When the recoil ejection of Si from the surface of a-SiO2 with surface Si–CH3 groups (4.1 nm⁻²) (28.22 eV primary knock-on atom Si, 5.60 Å deeper than the outermost atom, 4 Si–O bonds to the slab, directed along the normal toward vacuum, 1.45 nm² cell, 0 K, one simulation) is calculated with r²SCAN molecular dynamics (remark: a learned potential made the glass), the force on Si at 117.99 fs (positive back toward the surface) is 0.21 eV/Å and the force on Si at 135.99 fs (positive back toward the surface) is 0.19 eV/Å.
We ran PBEsol on r²SCAN geometries on the point defect Re_Ta in TaN (tantalum mononitride) (space group P-6m2) (element-rich limits at μi = μi(pure element) or where a vacancy formation energy reaches zero, other compounds neglected) (remark: not checked against measurements) and found that its defect formation energy of dissolved Re, Ta-rich chemical potentials, bulk Re reference is 3.18 eV and its defect formation energy of dissolved Re, N-rich chemical potentials, bulk Re reference is 0.51 eV.
We ran ωB97M-V with measured sublimation enthalpies on the reaction 3 MoO2Br2(g) + 4 N2H4(g) → Mo(s) + 2 MoOBr3(g) + 4 H2(g) + 4 N2(g) + 4 H2O(g) (remark: this method missed its lab check) and found that its ΔH_rxn(298 K) is -4.98 eV.
When an O atom (bonded to 1 In, 1 Ga and 1 Zn at 1.85 to 2.17 Å) in amorphous oxide with a metal composition of In:Ga:Zn = 4:1:1 (quenched structure 5, no defects) is calculated with DFT (r2SCAN) (remark: such values missed their lab check; a learned potential made the glass; the sign means little, as η is near 1), the oxygen-17 quadrupolar coupling C_Q is 4.03 MHz and the quadrupolar asymmetry parameter ηQ is 0.94.
We ran DFT (PBEsol) on the band of the antisymmetric N-H stretch of NH2 bonded to Si (one mode per cell) at the reacting site after the step N-H* + HfBr4 → N-HfBr3* + HBr on β-Si3N4(0001) with 6.0 NH2 and 6.0 NH per nm² (1.5 nm² cell) (remark: not checked against measurements; the product may have lower forms; rough, from few k-points) and found that its IR intensity per cell summed over both in-plane directions is 46 km/mol.
When an Al atom (bonded to 4 O at 1.73 to 1.83 Å; 2.3 Å from the defect's centre; 2.1 Å into the amorphous Al2O3 from the interface at the Ga face (0001) of GaN) at an O vacancy with added 2 H (charge +4; 1.7 Å into the amorphous Al2O3 from the interface at the Ga face (0001) of GaN) in a stack of Al2O3/GaN(0001) stack is calculated with r²SCAN ΔSCF on HSE06 geometries (remark: atoms' shifts narrowly missed their lab check; one small model of the interface; the glass has partly ordered; includes a wider rearrangement of the stack; the passivant doesn't stay bonded at the defect; the frozen core made Al's shifts 12% off in test molecules), the ΔEB(Al 2p) relative to the same atom in the defect-free system is 2.14 eV.
When a N_O-P_Si pair in zircon-type hafnium orthosilicate (charge +1, spin 1/2, about Cs symmetry, nucleus: Hf with 7 O at 2.11 to 2.42 Å and 1 N at 2.32 Å, 2.32 Å from the atom with the most spin) is calculated with DD-PBE0 on HSE06 geometries, the Voronoi spin population of the atom is -0.010 electrons.
When O diffusion along the coincidence interface of W(110) with N-terminated TiN(111) (matched at 14:13 surface cells, rotated by 0.8°, TiN strained by 0.8% and -2.2%) is calculated with DFT (r2SCAN) (remark: this method missed its lab check; an idealized interface), the relative energy of substitutional O, referenced to the most stable O state there is 0.00 eV and the energy penalty for interstitial occupancy by O relative to its most stable state there is 0.12 eV.
When a Re_Co-V_Co pair in α-cobalt (most stable configuration on the diffusion path) is calculated with RPBE, the local moment of the impurity atom is -0.4 μ_B and the total magnetization change on defect formation is -4.9 μ_B.
When the etch step (*Ge)(*GeH)2Ge• + PF5(g) → (*Ge)(*GeH)2GeF + PF4(g) (the dangling bond taking F from PF5) on Ge(110), with one H on each top Ge atom (1.36 nm² cell) is calculated with HSE06-D3(BJ)//r²SCAN+rVV10 (remark: its k-points omit Γ, so the gap may be too wide), the theoretical Eg of the thin slab before reaction, surface states included is 1.14 eV, the E_HOMO (slab, before reaction, vs. vacuum) is -5.04 eV, the lowest unoccupied orbital energy of the initial slab on the absolute vacuum scale is -3.90 eV, the theoretical gap between the highest occupied and lowest unoccupied levels of the thin slab at the TS, including surface states is 1.68 eV, the theoretical thin-slab E_gap incl. surface states after reaction and desorption of any volatile product is 2.48 eV and the highest occupied eigenvalue of the reacted slab, referenced to the vacuum level, with no gas-phase products present is -5.36 eV.
When the point defect Al_Ge in rutile germania (space group P42/mnm) (spin-polarized, total moment 1 μB at charge state 0 and 0 μB at charge state -1) is calculated with HISS (remark: from an extrapolated curve; such values missed their lab check), the ΔE_rel at q = 0, initial geometry q = -1 is 1.42 eV and the Huang–Rhys factor S for relaxation in charge state 0 from the geometry of charge state -1 is 30.
When a Ta_Zr-Y_Zr pair in monoclinic zirconium dioxide (charge -1, spin 1/2, about C1 symmetry, nucleus: O with 1 Zr at 2.01 Å, 1 Ta at 2.03 Å and 1 Y at 2.29 Å, 2.03 Å from the atom with the most spin) is calculated with hybrid DFT (HSE06), the a_iso(¹⁷O) is 5.26 MHz, the anisotropic ¹⁷O hyperfine coupling constant b (A∥ = a + 2b) is -2.71 MHz, the ¹⁷O NQCC is -1.81 MHz, the electric field gradient asymmetry parameter is 0.69, the Voronoi spin population of the atom is 0.033 electrons and the Ns↑ − Ns↓ in the atom's PAW sphere is -0.001 electrons.
We ran LAK on r²SCAN geometries on an In atom (bonded to 5 O; to 6 O without the defect; 2.61 Å from the defect) at an O vacancy with one H 2.2 Å away (charge -1; as H on metal; the missing O was bonded to 4 In; the metals nearest to the vacant site are In at 1.8 Å, In at 2.0 Å, In at 2.4 Å, In at 2.6 Å and In at 3.7 Å) in amorphous oxide with a metal composition of In:Ga:Zn = 3:1:1 (remark: such values missed their lab check, which had only other elements; a learned potential made the glass; it may ionize in a larger cell; metals trap two of the electrons, and in HSE06 such forms are almost never as stable as charge +1) and found that its C_Q (e²qQ/h) of ¹¹⁵In is -205 MHz.
When the reaction N2H4* → NH2NH* + H* on Ir(111) precovered with 1.9 (EtCp) per nm² (1.61 nm² cell) is calculated with harmonic transition-state theory on optB88-vdW//rev-vdW-DF2 (remark: the same calculation in rev-vdW-DF2 missed its lab check on clean surfaces' barriers; any barrier to entering the layer is left out), the log10 of the reactive uptake coefficient at 300 °C, excluding site blocking by the layer is -0.1.
We ran r²SCAN+rVV10 on the etch step (*Ge)SiH3 + *Ge-H → *Ge + *Ge + SiH4(g) (SiH4 leaving, with a neighbour's H; once the site has reacted with 2 H2) on Si0.5Ge0.5(100)-(2×1):H (one H per dimer atom) (initial d(Si-H) = 1.48, 1.48, 1.49 Å and d(Si-Ge) = 2.39 Å at the reacting Si, 2.39 Å bond broken, cell area 1.22 nm²) (remark: may include the relief of strain in an etched pit; one random arrangement of the alloy) and found that its ZPE correction to the reaction energy, separated products is -0.06 eV.
When O-deficient site (V_O) with added H close to the a-ZrO2/a-Al2O3 interface (5.2 Å deep in a-Al2O3, measured from interface 1) is calculated with DFT (r2SCAN) (remark: one site in one model; includes a wider rearrangement of the stack; its depth differs with its charge; not checked against measurements), the Eb(H) at EF = EC of a-ZrO2 (vs. free H atom, Eb > 0 means bound) is 2.76 eV.
When N_i migration in Al3Ni2 (space group P-3m1) (fastest diffusion direction, in the (001) plane, p(NH3) = p(H2) = 1 bar, assuming a dilute solution and no compound formation) is calculated with r²SCAN + harmonic transition-state theory (remark: not checked against measurements; the lowest interstitial has a host atom off its site, which may take a high barrier to reach; in the undisturbed crystal it would dissolve less, bind to vacancies more strongly and perhaps move faster; the barrier within one plane is at rougher settings; one hop wasn't confirmed by a DFT saddle, so a barrier may be higher; reaching this path from the most stable site may cost more), the log10 permeability in atoms/(m·s) at 100 °C is -4.4, the log10 permeability in atoms/(m·s) at 400 °C is 7.9 and the log10 permeability in atoms/(m·s) at 800 °C is 13.7.
When the Si–N bond-breaking reaction of Si(NHSiH3)2F-NHSiH3 (a cluster representing silicon nitride) with HF and H3PO4 in water (associative mechanism, 3 additional explicit waters, preformed etchant complex at 1 mol/L) is calculated with ωB97M-V/SMD//B3LYP-D4 (remark: this method missed its lab check), the electronic energy of the second transition state (hydrogen transfer) with respect to the isolated reactants is -73.3 kJ mol⁻¹.
When Ru diffusion along the coincidence interface of Cu(111) with Ti(0001) (4:3 surface cells in registry, relative rotation 30°, titanium strained by -0.6% and -0.6%) is calculated with RPBE (remark: the same calculation in r2SCAN missed its lab check; an idealized interface; metastable, as the host can rebuild around the defect), the diffusion barrier of the Ru_CuV_Cu pair along [-101] is 0.92 eV and the diffusion barrier of the Ru_CuV_Cu pair along [1-21] is 0.92 eV.
We ran PBEsol ΔSCF on r²SCAN+rVV10 geometries on a surface Hf atom (bonded to 5 O and F, and to N of the adsorbate; 3.3 Å below the adsorbate-free surface's top heavy atom) beside intact adsorbed HfCp(NMe2)3 on amorphous HfO2 bearing 6.7 fluorine atoms per square nanometer (adsorption density 0.84 nm⁻²) (remark: its lab check passed, but had no case like this; one small patch, and a learned potential made the glass; the surface is metastable, as it has a lower form; its calibration, in a metal, may not carry over; less sure for a transition metal in a compound) and found that its EB(Hf 4f7/2) (adsorbate-free surface E_vac = 0, calibrated to one experimental line) is 21.87 eV.
We ran DFT (r2SCAN) on an O atom (bonded to 2 In and 1 Ga; 1.76 Å from the defect) at interstitial H (charge +1; as a hydroxyl; nearest metals Zn at 2.4 Å, Zn at 2.4 Å, Zn at 2.7 Å, In at 2.8 Å and Ga at 2.9 Å) in low-density a-InGaZnO4 (ρ = 5.24 g/cm³) (remark: not checked against measurements; a learned potential made the glass; includes a lasting rearrangement of the glass; without the cell's charged background, about 0.2 eV higher per unit of positive charge; with the core hole its sign may differ) and found that its initial-state chemical shift of the O 1s binding energy from its mean in the defect-free film is -0.31 eV and its ΔEB(O 1s, initial state) with respect to the same site in the defect-free cell is 0.32 eV.
We ran DFT (r2SCAN) on H_i migration in NiSi2 (nickel disilicide) (space group Fm-3m) (remark: not checked against measurements; reaching this path from the most stable site may cost more) and found that its migration energy for three-dimensional diffusion excluding zero-point energy is 0.19 eV and its migration energy for three-dimensional diffusion including zero-point energy is 0.19 eV.
We ran DFT (PBEsol) on Cr_i migration in Si2N2O (disilicon dinitride oxide) (space group Cmc21) (path: the lowest for long-range travel along one line, charge +2) (remark: a rival form or path lies close; the supercell may bias an open shell's anisotropy; not checked against measurements) and found that its strain derivative of the migration barrier for biaxial strain in the (001) plane (tensile positive) is -28 meV/% and its strain coefficient of the migration energy under uniaxial tension along [100] is -8 meV/%.
We ran r²SCAN on HSE06 geometries on an In_Ga-Mn_Ga pair in wurtzite gallium(III) nitride (space group P63mc) (charge +2, spin 1, about C1 symmetry, nucleus: N with 1 Mn at 1.82 Å and 3 Ga at 2.04 Å, 1.82 Å from the atom with the most spin, mean of 2 alike) and found that its ¹⁴N nuclear quadrupole coupling constant is 0.99 MHz and its Voronoi spin population of the atom is -0.015 electrons.
When interstitial Li at the intrinsic stacking fault on (111) in AlP (space group F-43m) (charge +1) is calculated with r²SCAN (VASP), the lithium Bader net charge at the most energetically favourable site within the fault is 0.9 e, the minimum Li–P separation for the most stable site within the fault is 2.478 angstrom, the lithium Bader net charge away from the fault (bulk-like site) is 0.9 e and the d_min(Li–P) far from the fault is 2.380 angstrom.
We ran DFT (r2SCAN) on the 12 O atoms (those within 4 Å of the defect) at an O vacancy (charge +2; the missing O was bonded to 1 In and 2 Ga; nearest metals In at 2.3 Å, Ga at 2.5 Å, Ga at 2.9 Å, Ga at 3.1 Å and Ga at 3.3 Å) in a-In-Ga-O (cation ratio In:Ga = 1:5) (remark: not checked against measurements; a learned potential made the glass; includes a lasting rearrangement of the glass; without the cell's charged background, about 0.2 eV higher per unit of positive charge) and found that its average initial-state O 1s BE shift vs. the same atoms in the defect-free cell is -0.11 eV.
We ran PBEsol ΔSCF on r²SCAN+rVV10 geometries on an O atom (bonded to C, and to Cu of the surface) of intact adsorbed acetic acid on pristine Cu(100) (adsorption density 0.99 nm⁻²) and found that its BE(O 1s) relative to the Fermi edge with single-line experimental calibration is 532.30 eV.
When the formation of [Bi(C6H4O7)(H2O)3]⁻ from aqueous [Bi(C6H5O7)(H2O)4] with release of H2O and H⁺ (ligand, in any protonation state: citrate) is calculated with r²SCAN-D4/SMD//B3LYP-D4 with no outer waters and a literature proton hydration energy (remark: the same calculation in ωB97M-V/SMD missed its lab check; the method's mean absolute error on like measurements is 4.0 log units), the acid dissociation constant (pKa) at 25 °C is 6.4.
When F on O's site next to Zr on La's site in hexagonal La2O3 (space group P-3m1) (in its lowest form at each charge) is calculated with DFT (r2SCAN) (remark: not checked against measurements), the V_rel (q = 0) is -1.5 Å^3, the biaxial strain coefficient of the formation energy, (001) plane, tensile strain positive, charge state q = 0 is -23 meV/%, the minimum ∂E_form/∂ε over orientations, uniaxial tension along [100] with lateral relaxation, charge state 0 is -51 meV/% and the dE_f/dε for uniaxial stress ∥ [100] (ε > 0 in tension, q = 0, max. over orientations) is 29 meV/%.
We ran PBEsol on HSE06 geometries on the point defect Sb_Hf in ordered Hf0.5Zr0.5O2 (space group Pc) (polar orthorhombic phase, Hf and Zr in alternate (001) planes, charge 0, spin 1/2, about C1 symmetry, nucleus: O with 1 Sb at 2.04 Å, 1 Hf at 2.13 Å and 1 Zr at 2.17 Å, 2.04 Å from the atom with the most spin) (remark: this charge is never the stable one) and found that its a_iso(¹⁷O) is -72.0 MHz, its anisotropic ¹⁷O hyperfine coupling constant b (A∥ = a + 2b) is -19.4 MHz, its ¹⁷O NQCC is -4.22 MHz and its Voronoi spin population of the atom is 0.123 electrons.
When the gas-phase abstraction Pt(CH3)3Cp + Cl → Pt(CH2)(CH3)2Cp + HCl is calculated with PW6B95-D3(BJ)//ωB97X-D3(BJ) (remark: the same calculation in ωB97M-V missed its lab check on transition metals' reaction enthalpies), the 298 K reaction enthalpy is -14.8 kJ mol⁻¹.
We ran RPBE//r²SCAN+rVV10 on the reaction Fe(NH3)* + NH3(g) → Fe(NH3)2* at a top Fe atom (originally bonded to 5 Cl) on (10-14) facet of FeCl2 (lateral cell area of 1.50 nm²) (remark: not checked against measurements; its electronic state is in doubt) and found that its reaction energy of the ligand's uptake is -0.30 eV.